protolytic elimination of CH₄ from B(CH₃)₂(NH₂) + NH₃ to form B(CH₃)(NH₂)₂ in the gas phase / PBE0-D3(BJ)//ωB97X-D3(BJ) / molar reaction enthalpy ΔrH at T = 298 K: -88.1 kJ mol⁻¹
reactant complex of the gas-phase ligand exchange Cu(P(CH3)3)(acac) + Zn(C2H5)2 → Cu(P(CH3)3)(C2H5) + Zn(C2H5)(acac), singlet; acac: acetylacetonate / ωB97M-V//ωB97X-D3(BJ) (remark: not checked against measurements) / ΔH_298 with respect to the isolated reactants: -67.8 kJ mol⁻¹
CaF₂ [Fm3̄m], diffusion of interstitial Ge, path: the lowest for long-range travel, charge 0 / DFT (PBEsol) (remark: not checked against measurements) / lowest principal value of the elastic dipole difference, saddle point minus orientation-averaged ground state (positive = expansive): -5.6 eV / second-largest eigenvalue of the migration dipole tensor P_sad − ⟨Pgs⟩, ground state averaged over its orientations, positive sign for dilation: -4.0 eV / max. principal value of the migration dipole tensor, transition state minus orientational average of the ground state (> 0 for expansion): 7.2 eV
InP:Pb (F-43m, [Pb] = 1.2×10²¹ cm⁻³, 6.25% of the In sublattice), ordered neutral dopants, r2SCAN+rVV10 lattice parameters of the pristine host, spin-orbit coupling neglected / r2SCAN meta-GGA (remark: not checked against measurements; its carriers are neither clearly free nor bound) / VBM shift upon doping, with host-core alignment: -0.015 eV / unfolded weight at the valence band edge Ev: 99 % / percentage contribution of lead to the valence band maximum (VBM): 1.2 % / VBM spin splitting (minority − majority): 0.038 eV
reaction SiH₃CH₃* → CH₃* + SiH₃* on the Co/Si termination of CoSi(100) precovered by iPr-amd at 1.3 per nm², 1.56 nm² cell, iPr-amd: N,N'-diisopropylacetamidinate / RPBE//rev-vdW-DF2 (remark: not checked against measurements; it may split as it lands) / reaction energy for separately adsorbed reactants and products: -0.06 eV
Pca2_1 Hf₀.₅Zr₀.₅O₂ (011) slab in vacuum (8 cation layers), polar along c, Hf and Zr alternating plane by plane, strained biaxially to -1.5%, 1 OH⁻ at the positive end and 1 H⁺ at the negative end of the polarization, per 36 Å² cell / one-shot HSE06 on r²SCAN+rVV10 orbitals and geometries (remark: not checked against measurements; the bare film is only metastable; sensitive to the arrangement of H) / change in ionization potential relative to the bare film (from the bulk VBM, averaged over both surfaces): 0.48 eV
InP, complex formed by C at the P position and C at the P position (CP–CP), charge +1, spin 1/2, about Cs symmetry, nucleus: P with 4 In at 2.54 to 2.60 Å, 2.56 Å from the atom with the most spin, mean of 2 alike / PBEsol on HSE06 geometries (remark: this charge is never the stable one; the isotropic part lacks core polarization; in a test radical the isotropic part was over 25% off the all-electron value) / isotropic hfcc a(³¹P): 61.3 MHz / b(³¹P) (A∥ = a + 2b): 14.3 MHz
In-Ga-Zn oxide (amorphous, 1:1:2 metal atomic ratio), Zn atom (bonded to 3 O and 1 H; to 4 O without the defect; 1.71 Å from the defect) at an O vacancy holding one H (charge -1; as H on metal; the missing O was bonded to 1 In and 3 Zn; nearest metals Zn at 1.7 Å, In at 1.8 Å, Zn at 2.2 Å, Zn at 2.5 Å and Zn at 3.5 Å) / HSE06 on r²SCAN geometries (remark: such values missed their lab check; a learned potential made the glass; it may ionize in a larger cell; metals trap two of the electrons, and in HSE06 such forms are almost never as stable as charge +1) / C_Q(⁶⁷Zn): 31.2 MHz
AlN, layered hexagonal, buckling suppressed by constraint, cation-site dopants Mg (16.7%) and Ti (16.7%), epitaxially strained to the (0001) plane of the wurtzite phase at +2% biaxial strain, single Al₃₂Mg₈Ti₈N₄₈ SQS / r²SCAN+rVV10 (remark: not checked against measurements) / cell parameter a: 3.249 angstrom / lattice constant c: 4.319 angstrom
bare wurtzite ZnO(10-10), surface Zn atom (bonded to 3 O, and to Cl of the adsorbate; level with the adsorbate-free surface's top heavy atom) beside intact adsorbed MoO2Cl2, coverage 0.75 per nm² / r²SCAN+rVV10 (remark: partly dissociated, with a bond stretched by over 18%; at best metastable, as a reacted form is lower) / shortest Zn–O bond length: 1.90 angstrom / d_max(Zn–O): 2.15 angstrom / d(Zn–Cl_ads): 2.25 angstrom
the gas-phase oxidative addition Pt(PF3)3 + CH3CH2I → Pt(C2H5)I(PF3)3 / PBE0-D3(BJ)//ωB97X-D3(BJ) (remark: the same calculation in ωB97M-V missed its lab check on transition metals' reaction enthalpies; the path may end in a higher isomer of the product) / molar reaction enthalpy ΔrH at T = 298 K: -50.7 kJ mol⁻¹
amorphous SiO2 between TiN(001) electrodes with 1.7 more O per nm², Ti atom (bonded to 4 N at 1.94 to 2.14 Å and 1 O at 2.23 Å; 2.8 Å from the defect's centre; in the electrode's outer plane) at Al on N's site (2.0 Å into the amorphous SiO2 from the electrode's outer plane) in a stack / r2SCAN meta-GGA (remark: one small model of the interface; atoms move off their sites) / net atomic charge of Ti from Bader analysis of the ground state: 1.73 e
polar Pca2₁ phase of Hf₀.₅Zr₀.₅O₂ with 6.25 cat.% Sc and H on 3.12% of anion sites, σ = 0, Hf₁₅Zr₁₅Sc₂O₆₂H₂ SQS (one configuration), homogeneous P reversal through Pbcm, O anions traversing the metal planes / r²SCAN+rVV10 / saddle-point volume per cation site: 32.68 Å3 / theoretical band gap Eg (at the transition state): 4.70 eV
TiO₂:Al,Mo (α-PbO₂ type, 2 Al_Ti + 1 Mo_Ti per 16 f.u.), most stable arrangement identified, cell fully relaxed at 0 GPa / r²SCAN+rVV10 (remark: this method missed its lab check; these methods wrongly put other TiO2 phases below rutile; the α-PbO2-type cell's phonons weren't tested) / ΔE_tot w.r.t. the rutile-type phase: -15.2 meV per formula unit
C on an inner site of N in free-standing monolayer MoSi2N4 / r²SCAN+rVV10 / thermodynamically stable charge state with the Fermi level at mid-gap: -1 e
polar-oriented Al₀.₂₅Ga₀.₇₅N with Si₃N₄ overlayers, N atom (bonded to 3 Si at 1.66 to 1.76 Å; 5.3 Å from the defect's centre; 5.4 Å into the amorphous Si3N4 from the interface at the metal face (0001) of Al0.25Ga0.75N) at an N vacancy (charge -1; 3.7 Å into the amorphous Si3N4 from the interface at the N face (000-1) of Al0.25Ga0.75N) in a stack / HSE06 hybrid DFT (remark: one small model of the interface) / ground-state intrinsic atomic orbital (IAO) charge on the nitrogen atom: -1.11 e